Calculated properties

CoFe (P$\bar{6}$m2, hexagonal), (11$\bar{2}$0) slab, 6.2 Å thick by PET-OMat-S (machine-learned potential) (remark: not the ground state) → surface energy σ 2.32 J/m^2
Cs$_{2}$Se$_{3}$ (Cmc2$_{1}$, orthorhombic), (100) slab, 16.2 Å thick by PW91 (remark: doubtful: it includes the strain energy of another functional's geometry) → surface energy σ 0.15 J/m^2
YNbO4 (P2/c), (001) surface, 5.3 Å film by AM05 → surface energy σ 0.91 J/m^2
RbBSe$_{3}$ (P2$_{1}$/c, monoclinic), (010) slab, 12.3 Å thick by revPBE+D3(BJ) (remark: doubtful: it includes the strain energy of another functional's geometry) → surface energy σ 0.31 J/m^2
L12 Pd$_{3}$Fe, (111) slab, 4.5 Å thick by MEAM (force field) → surface energy σ 1.77 J/m^2
Co$_{2}$GeSi (P2$_{1}$, monoclinic), (001) slab, 9.0 Å thick by GGA-PBEsol → surface energy σ 2.22 J/m^2
HfTiO$_{4}$ (P2$_{1}$, monoclinic), (100) slab, 9.7 Å thick by GGA-PBE (remark: doubtful: it includes the strain energy of another functional's geometry) → surface energy σ 1.25 J/m^2
tetragonal WSi2 (I4/mmm), (110) surface, 13.6 Å film by GGA-PBE (remark: doubtful: it includes the strain energy of another functional's geometry) → surface energy σ 2.27 J/m^2
SrGa$_{4}$ (I4/mmm, tetragonal), (100) slab, 4.4 Å thick by GGA-PBE (remark: doubtful: it includes the strain energy of another functional's geometry) → surface energy σ 0.64 J/m^2
LaRu$_{2}$P$_{2}$ (I4/mmm, tetragonal), (101) slab, 7.6 Å thick by PET-MAD-S 1.6 (machine-learned potential) → surface energy σ 1.64 J/m^2
ZnTe (F-43m), (110) surface, 8.7 Å film by r2SCAN+D4 → surface energy σ 0.40 J/m^2; vs experiment: surface energy 0.56 J/m² ((110) face, fracture energy, fracture experiments)
ScCu$_{3}$In$_{2}$O$_{6}$ (C2/m, monoclinic), (010) slab, 14.8 Å thick by SevenNet-0 (machine-learned potential) → surface energy σ 0.73 J/m^2